Formula  Space group  System  Functional  Result  measured
chalcopyrite BeSnAs2  No. 122  -  DFT-r2SCAN  ρ_calc 5.18 g/cm³; energy relative to competing phases -73 meV per atom; cohesion energy 3.45 eV atom⁻¹  -
Cu3In3Al2As2Se6  No. 217  -  r2SCAN+rVV10  formation energy from the elements -0.6 eV atom⁻¹  -
Ir2SiS3  No. 7  -  r2SCAN+rVV10  net magnetic moment μ 0.0 μ_B/atom  -
MgMnO3  No. 161  -  DFT-HSE06  theoretical energy band gap 2.4 eV  -
CsRbBa2Hf2Ta2O12  No. 115  -  DFT-r2SCAN  shear modulus 112 GPa; tensile modulus 277 GPa  -
Be4B6O13  R3m  -  DFT-HSE06  atomic volume 8 A^3/atom  -
CuPt-ordered GaAlAs2  No. 160  -  DFT-HSE06  theoretical minimum vertical gap between the valence and conduction bands 1.69 eV; ρ_calc 4.46 g/cm³; energy relative to competing phases 3 meV per atom  -
(0 3 1)-oriented Ga8Ge surface  No. 69  -  DFT-r2SCAN  work function φ 4.2 eV  -
(0 3 1)-oriented MnFeB surface  No. 69  -  DFT-r2SCAN  work function φ 4.4 eV  -
W2ReC3  No. 189  neutral C vacancy (VC), C-rich chemical potentials  DFT-r2SCAN  E_f 2.3 eV  -
SrPbS2  No. 123  -  r2SCAN+rVV10  atomic volume 27 A^3/atom  -
Al2GeSe  No. 166  -  DFT-r2SCAN  ρ_calc 3.46 g/cm³; cohesion energy 3.66 eV atom⁻¹; Fermi-level density of states 0.172 per eV per atom  -
(0001)-oriented Mg2Ni3Pt surface  No. 194  -  DFT-r2SCAN  surface energy γ 1.8 J/m2  -
Sn2NF  No. 49  -  r2SCAN+rVV10  atomic volume 19 A^3/atom  -
Hf3C2O2  No. 166  -  DFT-r2SCAN  formation energy from the elements -2.1 eV atom⁻¹  -
ScP2O2N3  No. 14  -  DFT-HSE06  theoretical energy band gap 4.5 eV  -
ditantalum carbide  No. 186  temperature: 1600  PET-MAD corrected by r2SCAN, by classical dynamics  average linear CTE (300–1600 K, MD with a DFT-corrected MLIP) 6.1 10⁻⁶/K  -
(0001)-oriented LiMg2(OH)2F3 surface  No. 156  against: CdTe  band alignment (HSE06, as a correction to r2SCAN+rVV10)  electron injection barrier from CdTe at the most stable face (HSE06) 4.25 eV; hybrid-functional (HSE06) hole barrier ΔEv from CdTe for the most stable surface 0.10 eV; lower of the HSE06 electron and hole injection barriers from CdTe 0.10 eV  -
Sr6Ni3O11  No. 71  -  DFT-r2SCAN  formation energy from the elements -2.3 eV atom⁻¹  -
CuSbTe  No. 8  -  DFT-r2SCAN  atomic volume 28 A^3/atom  -
AgGa11O17  No. 63  -  DFT-HSE06  theoretical minimum vertical gap between the valence and conduction bands 3.62 eV; theoretical band gap including spin-orbit coupling 3.51 eV  -
Cs2CrO4  C2/m  -  r2SCAN+U  ρ_calc 4.20 g/cm³; energy relative to competing phases 26 meV per atom  Cs2CrO4 (phase not stated): density = 4.237 g/cm³ (orthorhombic)
CsRb2Ga6Ge7As4  No. 216  -  r2SCAN+rVV10  net magnetic moment μ 0.0 μ_B/atom  -
Ca4H5(NH)(NH2)  No. 8  -  DFT-r2SCAN  atomic volume 12 A^3/atom  -
K2Ba5F12  No. 166  -  r2SCAN+rVV10  shear modulus 20 GPa; tensile modulus 54 GPa  -
VSi2O6  No. 5  -  r2SCAN+U  formation energy from the elements -2.8 eV atom⁻¹  -
lanthanum cobaltate  No. 62  -  r2SCAN+U  shear modulus 70 GPa; tensile modulus 184 GPa  LaCoO3 (R-3c): Young's modulus = 83 GPa (ceramic)
Li3V4B10F2  No. 166  -  DFT-r2SCAN  compression modulus 171 GPa  -
paramontroseite vanadium(IV) oxide  -  -  DFT-r2SCAN  ρ_calc 4.35 g/cm³; energy relative to competing phases 68 meV per atom; cohesion energy 6.02 eV atom⁻¹; Fermi-level density of states 0.41 per eV per atom  density = 4 g/cm³ (paramontroseite, orthorhombic); VO2 (P21/c): cohesive energy = 5.96 eV per atom (heats of formation)
La4Y2O9  C2/m  -  DFT-HSE06  theoretical minimum vertical gap between the valence and conduction bands 5.19 eV  -
(0001)-oriented Co5Ge surface  No. 189  -  DFT-r2SCAN  surface energy γ 1.7 J/m2  -
(1 1 1)-oriented Pt2CoGa surface  No. 139  -  DFT-r2SCAN  surface energy γ 1.8 J/m2  -